Calculated properties

At the LAK on r²SCAN geometries level, a Zn atom (bonded to 4 O; 2.16 Å from the defect) at an O vacancy (charge +2; the missing O was bonded to 2 In and 2 Zn; nearest metals In at 2.0 Å, Zn at 2.2 Å, Zn at 2.3 Å, Ga at 3.4 Å and Ga at 3.8 Å) in reduced-density amorphous InGaZnO4 (ρ = 5.24 g cm⁻³) (remark: such values missed their lab check; a learned potential made the glass; includes a lasting rearrangement of the glass) shows a ⁶⁷Zn quadrupolar coupling constant C_Q of 38.9 MHz. At the r²SCAN+SOC level, Zn4La (space group No. 63) (r2SCAN-relaxed structure, c < a < b) shows a ballistic conductance per unit area across the (001) plane of 0.484 ×10¹⁵ S/m², a ballistic conductance per unit area across the (100) plane of 0.398 ×10¹⁵ S/m², a ballistic conductance per unit area across the (010) plane of 0.393 ×10¹⁵ S/m², a ballistic conductance per unit area across the (110) plane of 0.401 ×10¹⁵ S/m², a ballistic conductance per unit area across the (101) plane of 0.446 ×10¹⁵ S/m² and a ballistic conductance per unit area across the (011) plane of 0.473 ×10¹⁵ S/m². According to r²SCAN+rVV10, a freestanding (001)-oriented monoclinic Hf0.5Zr0.5O2 (P21/c) thin film with a thickness of 2 cation layers (plane-by-plane Hf/Zr ordering, uncovered surfaces) (remark: not checked against measurements; it may have no barrier to the lower form; only metastable; the k-mesh can miss a band edge) has a surface ionization potential on the side where the vacuum level lies higher of 7.22 eV, an ionization energy of the surface with the lower vacuum level of 7.13 eV, an EEA on the high-vacuum-level side of the film of 3.39 eV, an electron affinity χ at the face with the lower vacuum level of 3.30 eV and a calculated energy gap (counting any surface states) of 3.83 eV. At the r²SCAN+rVV10//rev-vdW-DF2 level, Si-terminated PtSi(011) slab (axes b < a < c) carrying adsorbed CH3CH2CHCH (remark: the same calculation in rev-vdW-DF2 missed its lab check) shows a formation energy referenced to gas-phase CH4 and H2 of 2.81 eV.